Mg2Pd intermetallic (space group P-3m1) was studied in r²SCAN+rVV10, where its DOS near EF (about ±0.2 eV) equals 0.340 states/eV per atom.

Within DFT-r2SCAN, Fr2CuF5 (francium copper fluoride) (space group P4/mmm) is found to have a cell volume per atom of 22.5 Å^3/atom.

Within DFT-PBEsol, V8MoWAl2 (space group I4/mmm) is found to have a DOS near EF (about ±0.4 eV) of 0.960 states/eV per atom, a Hill-averaged shear modulus GH of 59.61 GPa, an E_VRH of 162.0 GPa, a highest phonon frequency at q = 0 for the cell used in the calculation of 367.1 1/cm, a mixing energy relative to V4MoAl and V4WAl in the P4/mmm structure of 0.895 meV atom⁻¹ and a νH of 0.359.

ordered RbLiTe0.5Se0.5 (space group Imma) (ε_[001] = +2%, uniaxial) was studied in r²SCAN+D4+SOC, where its cell volume per atom equals 29.7 Å^3/atom.

LaAlSn2 (space group P-3m1) was studied in DFT-HSE06, where its calculated band gap equals 0.00 eV.

Within DFT (LDA), cubic perovskite CsHgF3 (-3.6% equibiaxial strain in (111)) (remark: doubtful) is found to have a reciprocal of the direction-averaged inverse hole effective mass of 0.733 m_e.

Within DFT-r2SCAN, In4N3P (space group Cm) is found to have a cell volume per atom of 17.8 Å^3/atom.

Within mTASK, Au3TaTe4 (space group P-43m) is found to have a reciprocal of the direction-averaged inverse hole effective mass of 0.336 m_e.